Calculated properties

compound & symmetry & system & method & remark & result \\
\hline
InSn intermetallic & No. 123 & - & optB88-vdW & - & electronic density of states near the Fermi level (within about 0.2 eV) 0.558 states/eV per atom; mean carrier speed at the Fermi energy 10.31 10⁵ m/s \\
Sc$_{2}$TiS$_{4}$ (scandium titanium sulfide) & No. 65 & on the lattice of Sc2HfS4 & HSE12s & - & electronic density of states near the Fermi level (within about 0.2 eV) 0.238 states/eV per atom; spin polarization near the Fermi level 6.85 %; largest local spin magnetic moment μ$_{spin}$ 0.902 Bohr magnetons \\
BaAl$_{2}$Si$_{2}$ (barium aluminum silicide) & No. 164 & - & GGA-PBEsol & - & electronic density of states near the Fermi level (within about 0.2 eV) 0.196 states/eV per atom; G$_{VRH}$ 33.86 GPa; Young's modulus (Voigt–Reuss–Hill average) 85.43 GPa; c$_{11}$ 117.2 GPa; c$_{12}$ 35.20 GPa; c$_{13}$ 29.95 GPa \\
AgAl4 & R-3m & -1% uniaxial strain along [11-20] & HSEsol & - & electronic density of states near the Fermi level (within about 0.2 eV) 0.251 states/eV per atom; strain energy 0.962 meV per atom; uniaxial tensile stress (negative in compression) -1.591 GPa \\
Nb$_{3}$VC$_{2}$N$_{2}$ & No. 25 & - & GGA-PBEsol & - & electronic density of states near the Fermi level (within about 0.2 eV) 0.465 states/eV per atom; G$_{VRH}$ 182.2 GPa; Young's modulus (Voigt–Reuss–Hill average) 456.6 GPa; ν$_{H}$ 0.253; speed of sound (longitudinal, polycrystalline) 8.477 km s⁻¹; v$_{t}$ (polycrystal) 4.874 km s⁻¹ \\
InTe & Fm-3m & -3% uniaxial strain along [111] & HSE & - & electronic density of states near the Fermi level (within about 0.2 eV) 0.447 states/eV per atom; mean carrier speed at the Fermi energy 9.960 10⁵ m/s; strain energy 2.710 meV per atom; uniaxial tensile stress (negative in compression) -0.676 GPa \\
GaAl$_{2}$P$_{3}$ (gallium aluminum phosphide) & No. 71 & - & SG4 & - & electronic density of states near the Fermi level (within about 0.2 eV) 0.413 states/eV per atom \\
TiZrS2Se2 & P-3m1 & at 6 GPa & r2SCAN+D3(BJ) & - & electronic density of states near the Fermi level (within about 0.2 eV) 0.149 states/eV per atom \\
Cu$_{5}$Al intermetallic & No. 216 & - & LDA & - & electronic density of states near the Fermi level (within about 0.2 eV) 0.430 states/eV per atom \\
TaMoS3Te & P3m1 & - & r2SCAN+rVV10 & doubtful: a missing or small moment may come from starting with too little spin, or none & electronic density of states near the Fermi level (within about 0.2 eV) 0.686 states/eV per atom; largest local spin magnetic moment μ$_{spin}$ 0.000 Bohr magnetons \\
LiBa$_{2}$NbO$_{6}$ (lithium barium niobium oxide) & No. 225 & - & GGA-PBEsol & doubtful: a missing or small moment may come from starting with too little spin, or none & electronic density of states near the Fermi level (within about 0.2 eV) 1.218 states/eV per atom \\
CuAl$_{4}$Si (copper aluminum silicide) & No. 166 & - & HSE & doubtful: the k-mesh, or the interpolation on it, may be too coarse & electronic density of states near the Fermi level (within about 0.2 eV) 0.276 states/eV per atom \\